Simulation summary

| compound | space group | functional | root mean square electron velocity on the Fermi surface [×10⁶ m/s] | ħω_ln [meV] | ħω̄_2 [meV] | electron-phonon coupling constant λ times mean square phonon energy [meV²] | phonon energy at 50% of the integrated e-ph coupling strength λ [meV] | highest phonon energy ħω_max [meV] |
|---|---|---|---|---|---|---|---|---|
| HfI3 | P63/mcm | PBEsol+SOC | 0.38 | 6.4 | 8.0 | 28 | 6.6 | 22 |
| orthorhombic TaPt3 | Pmmn | r2SCAN | 0.42 | 13 | 14 | 88 | 13 | 23 |
| Heusler TmPd2In | - | r2SCAN | 0.78 | 8.0 | 9.9 | 50 | 8.5 | 19 |
| half-Heusler MgPtSb | - | r2SCAN | 0.88 | 12 | 16 | 100 | 12 | 32 |
| tetragonal CaMgAu5 | I-4m2 | r2SCAN | 0.79 | 7.9 | 11 | 49 | 7.4 | 37 |
| aurostibite (AuSb2) | - | PBEsol+SOC | 0.73 | 7.5 | 10 | 46 | 6.6 | 20 |
| tetragonal Ca2SnGe2 | P4/mbm | PBEsol+SOC | 0.63 | 12 | 15 | 100 | 13 | 29 |
| IrAuSn2 | P-3m1 | PBEsol+SOC | 0.85 | 9.0 | 11 | 61 | 7.9 | 24 |